Computed values

| formula | space group | case | method | remark | result |
|---|---|---|---|---|---|
| HfCrC | P3m1, trigonal | - | WC | - | net magnetic moment 0.31 μB/atom |
| SrHfO3 | R-3, rhombohedral | -1% (0001) biaxial strain | PBEsol | - | volume 14.4 Å³/atom |
| Cs4AuCl3 | Pm-3m, cubic | - | BEEF-vdW | - | bulk modulus 10 GPa |
| Pt2AgAu | P2/m, monoclinic | - | HSE06 | - | density of states within about 0.2 eV of the Fermi level 0.340 states/eV per atom; mean Fermi velocity 8.638 10⁵ m/s |
| MoSi2-type Zr2Pd | I4/mmm, tetragonal | +4.5% shear, axes [110] and [001] | r2SCAN+SOC | - | density of states within about 0.2 eV of the Fermi level 0.642 states/eV per atom; mean Fermi velocity 4.497 10⁵ m/s; energy relative to the unstrained cell 7.664 meV/atom; shear stress 2.787 GPa |
| Al2PSb | R3m, rhombohedral | external pressure of 2 GPa | MS-B86bl | - | volume 24.5 Å³/atom |
| Co6N | P-31m, trigonal | - | MACE-MPA-0 (machine-learned potential) | - | volume 10.1 Å³/atom |
| Cd2ZrO4 | Imma, orthorhombic | - | HISS | - | calculated band gap 3.82 eV |
| Sr4OSe3 | R-3m, rhombohedral | - | r2SCAN+D3(BJ) | - | formation energy -2.45 eV/atom |
| LiAg3O2 | Amm2 | - | HISS | - | mean electron effective mass 0.54 m_e |
| BaLaRh2Ge2 | P4mm, tetragonal | - | PET-OMAD-S (machine-learned potential) | without LO-TO splitting | highest zone-center phonon frequency 230 cm-1 |
| Cs3KH4O4 | P1, triclinic | - | HSE06 | - | calculated band gap 5.29 eV |
| Cu2CdSiSTeSe2 | Cm, monoclinic | - | HSE06 | - | density 5.253 g/cm³; mean distance to the nearest neighbour 2.330 Å; lattice constant a 8.197 Å; lattice constant b 8.163 Å; lattice constant c 6.795 Å; β of the conventional cell 125.5 ° |
| TiMoS4 | R3m, rhombohedral | - | BEEF-vdW | - | volume 20.0 Å³/atom |
| Zr3Pt6Fe2Co | C2/m | - | LDA | - | net magnetic moment 0.37 μB/atom |
| K2Na2ZrSe4 | C2/m | - | PBEsol | without LO-TO splitting | highest zone-center phonon frequency 244 cm-1 |